DFT-r2SCAN predicts that Ba3Y(BO3)3 (R-3) has a bulk modulus under hydrostatic loading of 75.8 GPa.
DFT-r2SCAN predicts that Hf4C2SbP (P-6m2) has a CIELAB lightness L* of 77, a redness (a*) of 3, a colour coordinate b* of 7 and a CIELAB chroma C* of 8.
DFT-r2SCAN predicts that monoclinic intermetallic NaAu4Ga2 (P2_1/c, #14) has a ρλ along the worst axis of 32.7 ×10⁻¹⁶ Ω m².
DFT-r2SCAN predicts that tetragonal Pt4GeSi (P4/mmm, #123) has a N(EF) including spin-orbit coupling of 0.25 per eV per atom.
DFT-r2SCAN gives RhIr5B4 (C2/m) a R(450 nm) of 45 %, a R(550 nm) of 54 %, a R(633 nm) of 57 % and a R(650 nm) of 57 %.
DFT-r2SCAN gives orthorhombic intermetallic DyNiAl4 (Cmcm, #63) a D(EF) of 0.32 per eV per atom.
r2SCAN+rVV10 gives monoclinic K2NpS3 (potassium neptunium sulfide) (C2/m, #12) an occupied S 3p band center relative to the valence band maximum of -1.73 eV.
DFT-r2SCAN gives orthorhombic intermetallic Pt3Zn (Cmmm, #65) an electric field gradient (EFG) Vzz at zinc nuclei of 2.23 ×10²¹ V/m², a (Vxx − Vyy)/Vzz at the Zn site of 0.63, a magnitude of the Zn quadrupole coupling constant of 6.58 MHz and a highest Zn NQR frequency of 1.85 MHz.
r2SCAN+rVV10 predicts that rhombohedral SbSiTe3 (R-3, #148) has an electric field gradient (EFG) Vzz at antimony nuclei of 4.37 ×10²¹ V/m², a (Vxx − Vyy)/Vzz at the Sb site of 0.00, a magnitude of the Sb quadrupole coupling constant of 57.3 MHz, a highest Sb NQR frequency of 17.2 MHz, an electric field gradient (EFG) Vzz at silicon nuclei of -2.79 ×10²¹ V/m² and a (Vxx − Vyy)/Vzz at the Si site of 0.00.
DFT-r2SCAN gives monoclinic Na2UB2O7 (C2/c, #15) a n(O 2p) per atom summed over filled states of 4.7 and an occupied O 2p band center relative to the valence band maximum of -2.70 eV.
DFT-r2SCAN gives hexagonal intermetallic Nb2Fe3Zn (P6_3/mmc, #194) a bulk elastic modulus of 167 GPa.
DFT-r2SCAN predicts that tetragonal LaAsS (I4/mmm, #139) has an electric field gradient (EFG) Vzz at lanthanum nuclei of 3.88 ×10²¹ V/m², a (Vxx − Vyy)/Vzz at the La site of 0.00, a magnitude of the La quadrupole coupling constant of 19.3 MHz, a highest La NQR frequency of 4.14 MHz, an electric field gradient (EFG) Vzz at arsenic nuclei of -36.5 ×10²¹ V/m² and a (Vxx − Vyy)/Vzz at the As site of 0.17.